Relaxed structures from a DFT study of these cases:
- bis(acetylacetonato)dicarbonylruthenium adsorbed on bare Cu(111)
- the reaction Ru(acac)2(CO)2 → Ru(acac)(CO)2* + acac* (Ru(acac)2(CO)2 = bis(acetylacetonato)dicarbonylruthenium) on bare Cu(111)
- the reaction Ru(acac)2(CO)2 → C12H13O6Ru* + H* (by C-H scission; Ru(acac)2(CO)2 = bis(acetylacetonato)dicarbonylruthenium) on bare Cu(111)

They can include metastable forms and reference structures, such as a clean host or a free molecule. Learned potentials proposed many of the starting structures, and made any amorphous part.

A slab (C12Cu108H14O6Ru), relaxed in r2SCAN+rVV10 with the first 54 atoms held:
141
Lattice="13.0813 0 0 -6.5407 11.3288 0 0 0 30" pbc="T T F"
Cu 2.907 0 6
Cu 7.267 0 6
Cu 11.628 0 6
Cu 0.727 1.259 6
Cu 5.087 1.259 6
Cu 9.448 1.259 6
Cu -1.454 2.518 6
Cu 2.907 2.518 6
Cu 7.267 2.518 6
Cu 0.727 3.776 6
Cu 5.087 3.776 6
Cu 9.448 3.776 6
Cu -1.454 5.035 6
Cu 2.907 5.035 6
Cu 7.267 5.035 6
Cu -3.634 6.294 6
Cu 0.727 6.294 6
Cu 5.087 6.294 6
Cu -1.454 7.552 6
Cu 2.907 7.552 6
Cu 7.267 7.552 6
Cu -3.634 8.811 6
Cu 0.727 8.811 6
Cu 5.087 8.811 6
Cu -5.814 10.07 6
Cu -1.454 10.07 6
Cu 2.907 10.07 6
Cu 1.454 0 8.056
Cu 5.814 0 8.056
Cu 10.174 0 8.056
Cu -0.727 1.259 8.056
Cu 3.634 1.259 8.056
Cu 7.994 1.259 8.056
Cu 1.454 2.518 8.056
Cu 5.814 2.518 8.056
Cu 10.174 2.518 8.056
Cu -0.727 3.776 8.056
Cu 3.634 3.776 8.056
Cu 7.994 3.776 8.056
Cu -2.907 5.035 8.056
Cu 1.454 5.035 8.056
Cu 5.814 5.035 8.056
Cu -0.727 6.294 8.056
Cu 3.634 6.294 8.056
Cu 7.994 6.294 8.056
Cu -2.907 7.552 8.056
Cu 1.454 7.552 8.056
Cu 5.814 7.552 8.056
Cu -5.087 8.811 8.056
Cu -0.727 8.811 8.056
Cu 3.634 8.811 8.056
Cu -2.907 10.07 8.056
Cu 1.454 10.07 8.056
Cu 5.814 10.07 8.056
Cu 0.004 0.003 10.089
Cu 8.728 0.01 10.107
Cu 6.536 1.249 10.077
Cu 2.184 1.259 10.086
Cu 10.892 1.253 10.11
Cu 0.007 2.518 10.079
Cu 4.356 2.521 10.087
Cu 8.728 2.519 10.125
Cu 2.184 3.78 10.092
Cu 6.541 3.789 10.094
Cu 10.879 3.769 10.112
Cu 0.006 5.034 10.083
Cu 4.357 5.041 10.089
Cu 8.727 5.027 10.134
Cu -2.195 6.296 10.109
Cu 2.18 6.294 10.095
Cu 6.548 6.295 10.097
Cu -0.001 7.548 10.108
Cu -4.345 7.556 10.144
Cu 4.36 7.556 10.087
Cu -2.187 8.821 10.109
Cu 2.166 8.811 10.098
Cu 6.538 8.818 10.086
Cu -4.353 10.051 10.12
Cu -0.018 10.055 10.11
Cu 4.359 10.067 10.091
Cu -2.177 11.317 10.109
Cu 2.883 0.027 12.107
Cu 0.732 1.255 12.129
Cu 5.069 1.282 12.113
Cu -1.392 2.509 12.092
Cu 2.899 2.526 12.129
Cu 7.198 2.501 12.068
Cu 0.745 3.77 12.129
Cu 5.058 3.787 12.133
Cu -1.417 5.027 12.083
Cu 2.908 5.034 12.133
Cu 7.208 5.042 12.133
Cu 0.743 6.275 12.145
Cu 5.067 6.304 12.131
Cu -1.445 7.547 12.106
Cu 2.908 7.545 12.117
Cu 7.236 7.581 12.108
Cu 5.077 8.809 12.13
Cu 2.908 10.046 12.121
Cu 7.258 10.073 12.127
Cu 0.717 11.322 12.094
Cu 5.103 11.307 12.122
Cu 9.448 1.189 12.189
Cu 9.466 3.755 12.203
Cu -3.626 6.331 12.188
Cu 0.728 8.811 12.164
Cu -1.46 10.097 12.194
Cu -3.614 8.828 12.259
O 8.692 5.033 13.769
O 9.369 2.344 13.864
Ru -1.838 8.793 14.465
C -1.67 10.63 14.595
H -2.001 4.192 14.703
H 2.735 8.614 14.748
C -3.663 9.024 14.696
O 0.207 8.645 14.796
O 4.991 0.399 14.949
H 7.883 0.388 14.899
C 8.676 2.347 14.942
C 8.204 4.795 14.939
H 7.045 6.573 15.02
O -1.944 6.796 14.979
C 0.889 7.613 15.132
O -4.733 9.207 15.102
C -0.985 5.985 15.229
C 0.373 6.321 15.264
H 2.93 6.963 15.395
C 2.331 7.872 15.441
C 8.147 3.517 15.504
C -1.405 4.581 15.534
H 1.072 5.531 15.507
C 8.454 1.02 15.591
H 9.417 0.524 15.739
H -0.555 3.922 15.701
C 7.681 5.976 15.681
H 8.528 6.61 15.956
H -2.053 4.581 16.414
H 7.915 1.093 16.533
H 7.639 3.423 16.454
H 2.402 8.29 16.451
H 7.132 5.698 16.579

A slab (C12Cu108H14O6Ru), relaxed in r2SCAN+rVV10 with the first 54 atoms held:
141
Lattice="13.0813 0 0 -6.5407 11.3288 0 0 0 30" pbc="T T F"
Cu 2.907 0 6
Cu 7.267 0 6
Cu 11.628 0 6
Cu 0.727 1.259 6
Cu 5.087 1.259 6
Cu 9.448 1.259 6
Cu -1.454 2.518 6
Cu 2.907 2.518 6
Cu 7.267 2.518 6
Cu 0.727 3.776 6
Cu 5.087 3.776 6
Cu 9.448 3.776 6
Cu -1.454 5.035 6
Cu 2.907 5.035 6
Cu 7.267 5.035 6
Cu -3.634 6.294 6
Cu 0.727 6.294 6
Cu 5.087 6.294 6
Cu -1.454 7.552 6
Cu 2.907 7.552 6
Cu 7.267 7.552 6
Cu -3.634 8.811 6
Cu 0.727 8.811 6
Cu 5.087 8.811 6
Cu -5.814 10.07 6
Cu -1.454 10.07 6
Cu 2.907 10.07 6
Cu 1.454 0 8.056
Cu 5.814 0 8.056
Cu 10.174 0 8.056
Cu -0.727 1.259 8.056
Cu 3.634 1.259 8.056
Cu 7.994 1.259 8.056
Cu 1.454 2.518 8.056
Cu 5.814 2.518 8.056
Cu 10.174 2.518 8.056
Cu -0.727 3.776 8.056
Cu 3.634 3.776 8.056
Cu 7.994 3.776 8.056
Cu -2.907 5.035 8.056
Cu 1.454 5.035 8.056
Cu 5.814 5.035 8.056
Cu -0.727 6.294 8.056
Cu 3.634 6.294 8.056
Cu 7.994 6.294 8.056
Cu -2.907 7.552 8.056
Cu 1.454 7.552 8.056
Cu 5.814 7.552 8.056
Cu -5.087 8.811 8.056
Cu -0.727 8.811 8.056
Cu 3.634 8.811 8.056
Cu -2.907 10.07 8.056
Cu 1.454 10.07 8.056
Cu 5.814 10.07 8.056
Cu 4.356 0.005 10.083
Cu 10.896 1.249 10.083
Cu 2.181 1.277 10.096
Cu 6.538 1.25 10.087
Cu 0.011 2.545 10.113
Cu 4.351 2.524 10.103
Cu 8.714 2.501 10.081
Cu -2.171 3.789 10.095
Cu 2.164 3.785 10.096
Cu 6.537 3.77 10.084
Cu 4.355 5.034 10.098
Cu 8.725 5.04 10.093
Cu -2.174 6.288 10.135
Cu 2.166 6.287 10.126
Cu 6.558 6.306 10.11
Cu -0.012 7.544 10.12
Cu 4.365 7.547 10.086
Cu -4.355 7.551 10.105
Cu -2.194 8.815 10.102
Cu 2.176 8.803 10.095
Cu 6.554 8.799 10.113
Cu 0.004 10.049 10.112
Cu -4.36 10.067 10.098
Cu 4.363 10.062 10.086
Cu 2.177 11.318 10.089
Cu 6.54 11.326 10.082
Cu 0.017 5.055 10.191
Cu 2.906 0.025 12.106
Cu 7.271 0.005 12.13
Cu 0.719 1.228 12.103
Cu 9.438 1.24 12.131
Cu 5.088 1.267 12.129
Cu 7.256 2.496 12.128
Cu 11.603 2.458 12.071
Cu 9.405 3.725 12.073
Cu 5.112 3.771 12.13
Cu 7.237 5.007 12.108
Cu 5.104 6.292 12.125
Cu 9.389 6.273 12.145
Cu -1.496 7.605 12.113
Cu 2.978 7.559 12.104
Cu 5.102 8.811 12.131
Cu -1.458 10.122 12.102
Cu 2.928 10.077 12.119
Cu 7.242 10.085 12.123
Cu 5.081 11.314 12.129
Cu 2.918 2.517 12.175
Cu -1.489 5.024 12.168
Cu 2.938 5.03 12.167
Cu 7.286 7.55 12.223
Cu -3.693 8.842 12.173
Cu 0.756 8.838 12.159
Cu 0.776 3.761 12.256
Cu 0.771 6.399 12.272
H 2.293 3.785 13.141
O -0.654 4.199 13.858
C 0.723 7.403 14.105
O -1.592 7.758 14.119
H 0.927 8.502 14.079
O -3.113 5.52 14.269
Ru -3.675 7.573 14.526
H 0.139 1.745 14.632
H 1.543 6.977 14.683
C -1.108 3.46 14.805
C -0.577 7.267 14.771
C -3.878 9.385 14.799
H 7.583 4.56 14.853
C 7.609 7.4 14.896
C 9.7 4.5 15.009
O -4.012 10.482 15.126
C 10.652 3.512 15.277
O 6.523 7.323 15.28
C -0.148 2.48 15.398
C 8.344 4.403 15.628
H 0.769 3.001 15.682
H 10.358 2.734 15.968
C -0.702 6.716 16.046
H 8.177 3.435 16.097
H -0.56 1.952 16.255
H 8.223 5.194 16.372
H 0.205 6.35 16.508
O -3.033 7.079 16.494
C -1.867 6.684 16.823
C -1.782 6.137 18.222
H -2.43 5.26 18.296
H -0.768 5.858 18.499
H -2.165 6.879 18.925

A slab (C12Cu108H14O6Ru), relaxed in r2SCAN+rVV10 with the first 54 atoms held:
141
Lattice="13.0813 0 0 -6.5407 11.3288 0 0 0 30" pbc="T T F"
Cu 2.907 0 6
Cu 7.267 0 6
Cu 11.628 0 6
Cu 0.727 1.259 6
Cu 5.087 1.259 6
Cu 9.448 1.259 6
Cu -1.454 2.518 6
Cu 2.907 2.518 6
Cu 7.267 2.518 6
Cu 0.727 3.776 6
Cu 5.087 3.776 6
Cu 9.448 3.776 6
Cu -1.454 5.035 6
Cu 2.907 5.035 6
Cu 7.267 5.035 6
Cu -3.634 6.294 6
Cu 0.727 6.294 6
Cu 5.087 6.294 6
Cu -1.454 7.552 6
Cu 2.907 7.552 6
Cu 7.267 7.552 6
Cu -3.634 8.811 6
Cu 0.727 8.811 6
Cu 5.087 8.811 6
Cu -5.814 10.07 6
Cu -1.454 10.07 6
Cu 2.907 10.07 6
Cu 1.454 0 8.056
Cu 5.814 0 8.056
Cu 10.174 0 8.056
Cu -0.727 1.259 8.056
Cu 3.634 1.259 8.056
Cu 7.994 1.259 8.056
Cu 1.454 2.518 8.056
Cu 5.814 2.518 8.056
Cu 10.174 2.518 8.056
Cu -0.727 3.776 8.056
Cu 3.634 3.776 8.056
Cu 7.994 3.776 8.056
Cu -2.907 5.035 8.056
Cu 1.454 5.035 8.056
Cu 5.814 5.035 8.056
Cu -0.727 6.294 8.056
Cu 3.634 6.294 8.056
Cu 7.994 6.294 8.056
Cu -2.907 7.552 8.056
Cu 1.454 7.552 8.056
Cu 5.814 7.552 8.056
Cu -5.087 8.811 8.056
Cu -0.727 8.811 8.056
Cu 3.634 8.811 8.056
Cu -2.907 10.07 8.056
Cu 1.454 10.07 8.056
Cu 5.814 10.07 8.056
Cu 8.728 0.018 10.115
Cu 2.182 1.25 10.093
Cu 6.535 1.252 10.086
Cu 10.899 1.259 10.081
Cu -0.023 2.522 10.101
Cu 4.358 2.508 10.079
Cu 8.716 2.522 10.091
Cu -2.185 3.786 10.083
Cu 2.183 3.769 10.083
Cu 6.543 3.787 10.107
Cu 0.004 5.035 10.087
Cu 4.372 5.049 10.12
Cu 8.714 5.025 10.13
Cu -2.177 6.294 10.084
Cu 2.183 6.29 10.091
Cu 4.372 7.534 10.122
Cu 8.708 7.549 10.101
Cu 0.006 7.552 10.092
Cu -2.178 8.808 10.085
Cu 2.181 8.813 10.083
Cu 6.548 8.805 10.137
Cu -4.379 10.071 10.128
Cu 0.004 10.067 10.087
Cu 4.354 10.064 10.086
Cu -2.185 11.32 10.095
Cu 6.54 11.314 10.109
Cu 6.539 6.285 10.187
Cu 5.079 1.244 12.134
Cu 0.721 1.28 12.085
Cu 2.898 2.514 12.123
Cu 7.24 2.461 12.105
Cu 5.045 3.73 12.088
Cu 0.722 3.782 12.12
Cu 2.869 5.02 12.114
Cu -1.428 5.052 12.119
Cu -3.575 6.302 12.093
Cu 0.724 6.297 12.131
Cu -1.432 7.56 12.128
Cu 2.871 7.563 12.111
Cu -3.585 8.829 12.106
Cu 0.724 8.813 12.129
Cu 5.053 8.828 12.117
Cu -1.438 10.072 12.121
Cu 2.891 10.071 12.129
Cu 0.723 11.316 12.133
Cu 5.07 11.317 12.1
Cu 2.92 0.009 12.152
Cu 9.444 1.249 12.184
Cu -1.455 2.52 12.162
Cu 9.478 3.754 12.167
Cu 7.293 4.939 12.204
Cu 7.307 7.616 12.17
Cu -5.824 10.094 12.233
Cu 5.028 6.295 12.266
H 10.189 2.498 13.121
O 7.527 7.134 14.133
H 0.033 1.213 14.321
C 7.577 4.779 14.297
C 6.856 5.976 14.293
C 5.416 6.044 14.447
H 8.643 4.846 14.488
H 4.892 5.094 14.521
H 7.078 3.878 14.635
O 7.225 10.095 14.607
H 2.827 6.211 14.843
H 2.824 7.986 14.922
H 1.535 1.908 15.012
H -1.23 8.731 15.036
C -5.077 11.074 14.963
C 0.821 1.087 15.074
C 4.769 7.131 15.08
H -1.124 10.509 15.085
C 3.29 7.078 15.314
C -3.73 10.92 15.273
H 3.409 0.488 15.369
C -1.585 9.632 15.539
C -3.08 9.685 15.474
O 5.337 8.174 15.553
O -3.667 8.58 15.695
Ru 7.372 8.366 15.814
H 0.32 1.127 16.049
H 3.107 7.061 16.392
H -1.28 9.565 16.588
C 7.523 6.914 16.947
C 7.163 9.441 17.306
O 7.627 6.043 17.687
O 7.012 10.087 18.242

A slab (C12Cu108H14O6Ru), relaxed in r2SCAN+rVV10 with the first 54 atoms held:
141
Lattice="13.0813 0 0 -6.5407 11.3288 0 0 0 30" pbc="T T F"
Cu 2.907 0 6
Cu 7.267 0 6
Cu 11.628 0 6
Cu 0.727 1.259 6
Cu 5.087 1.259 6
Cu 9.448 1.259 6
Cu -1.454 2.518 6
Cu 2.907 2.518 6
Cu 7.267 2.518 6
Cu 0.727 3.776 6
Cu 5.087 3.776 6
Cu 9.448 3.776 6
Cu -1.454 5.035 6
Cu 2.907 5.035 6
Cu 7.267 5.035 6
Cu -3.634 6.294 6
Cu 0.727 6.294 6
Cu 5.087 6.294 6
Cu -1.454 7.553 6
Cu 2.907 7.553 6
Cu 7.267 7.553 6
Cu -3.634 8.811 6
Cu 0.727 8.811 6
Cu 5.087 8.811 6
Cu -5.814 10.07 6
Cu -1.453 10.07 6
Cu 2.907 10.07 6
Cu 1.454 0 8.056
Cu 5.814 0 8.056
Cu 10.174 0 8.056
Cu -0.727 1.259 8.056
Cu 3.634 1.259 8.056
Cu 7.994 1.259 8.056
Cu 1.454 2.518 8.056
Cu 5.814 2.518 8.056
Cu 10.174 2.518 8.056
Cu -0.727 3.776 8.056
Cu 3.634 3.776 8.056
Cu 7.994 3.776 8.056
Cu -2.907 5.035 8.056
Cu 1.454 5.035 8.056
Cu 5.814 5.035 8.056
Cu -0.727 6.294 8.056
Cu 3.634 6.294 8.056
Cu 7.994 6.294 8.056
Cu -2.907 7.553 8.056
Cu 1.454 7.553 8.056
Cu 5.814 7.553 8.056
Cu -5.087 8.811 8.056
Cu -0.727 8.811 8.056
Cu 3.634 8.811 8.056
Cu -2.907 10.07 8.056
Cu 1.454 10.07 8.056
Cu 5.814 10.07 8.056
Cu -0.003 0.004 10.091
Cu 4.36 0.008 10.09
Cu 8.719 0 10.089
Cu 2.181 1.263 10.087
Cu 6.54 1.254 10.093
Cu 10.907 1.264 10.111
Cu -0.01 2.533 10.135
Cu 4.362 2.52 10.094
Cu 8.727 2.527 10.119
Cu 2.16 3.775 10.12
Cu 6.543 3.775 10.096
Cu 10.893 3.757 10.086
Cu 0.003 5.042 10.121
Cu 4.365 5.033 10.087
Cu 8.733 5.02 10.127
Cu -2.188 6.292 10.081
Cu 2.17 6.289 10.106
Cu 6.546 6.292 10.091
Cu 4.371 7.548 10.08
Cu 8.721 7.547 10.099
Cu 0.003 7.551 10.12
Cu -2.187 8.824 10.082
Cu 2.167 8.806 10.109
Cu 6.543 8.812 10.094
Cu -4.365 10.08 10.089
Cu 0.007 10.054 10.122
Cu 4.357 10.063 10.087
Cu 2.906 0.003 12.132
Cu 7.262 0.003 12.141
Cu 0.743 1.24 12.114
Cu 9.426 1.23 12.118
Cu 5.086 1.258 12.137
Cu 2.918 2.504 12.128
Cu 7.259 2.511 12.127
Cu 5.092 3.767 12.135
Cu -1.515 5.027 12.052
Cu 2.951 5.028 12.112
Cu 7.258 5.029 12.13
Cu 5.103 6.287 12.133
Cu -1.515 7.571 12.07
Cu 2.965 7.552 12.082
Cu 7.257 7.553 12.135
Cu -3.66 8.832 12.112
Cu 5.097 8.808 12.133
Cu -1.467 10.084 12.119
Cu 2.915 10.07 12.125
Cu 7.265 10.067 12.132
Cu 5.089 11.305 12.112
Cu 11.609 2.497 12.203
Cu 0.736 3.769 12.212
Cu 9.457 3.765 12.246
Cu 0.721 6.284 12.156
Cu 9.409 6.312 12.154
Cu 0.727 8.836 12.215
O 0.739 7.368 13.909
O 0.29 4.592 14.165
Ru -1.815 3.973 14.45
O -2.199 6.061 14.519
C 11.627 2.156 14.573
H -1.749 8.7 14.574
C 9.483 3.628 14.749
H 2.043 2.724 14.823
H -3.443 8.315 14.837
C 1.495 7.161 14.918
H 2.903 8.736 14.888
O 11.837 1.089 14.967
C 1.245 4.669 15.044
O 8.428 3.414 15.167
C -2.451 8.263 15.297
C 1.82 5.88 15.413
C -2.078 6.834 15.533
C 2.105 8.37 15.549
C 1.726 3.386 15.639
H 1.361 9.167 15.606
H 0.901 2.888 16.154
H 2.577 5.843 16.185
H -2.436 8.856 16.209
H 2.559 3.53 16.324
O -1.259 4.127 16.491
H 2.528 8.169 16.532
C -1.63 6.46 16.8
C -1.244 5.177 17.203
H -1.579 7.242 17.545
H 0.32 4.684 18.549
C -0.734 4.97 18.602
H -1.268 4.14 19.065
H -0.829 5.862 19.216
